Calculated properties

[r²SCAN+rVV10] (NH2 + H)/Si(100)-(2×1) (1 NH2 and 1 H per dimer, all NH2 on the same side of the row), reaction [C4H9S]* + MoO2Cl2 → Cl* + [C4H9S]MoO2Cl at a full inhibitor layer of butanethiol (bound by BuSH + NH2* → C4H9S* + NH3; 3.4 per nm²), 1.18 nm² cell (remark: an unconfirmed saddle): reacting Mo-S distance at the transition state = 2.43 Å, reacting Cl-Si distance at the transition state = 2.47 Å, reacting Mo-Cl distance at the transition state = 2.60 Å, reacting S-Si distance at the transition state = 2.66 Å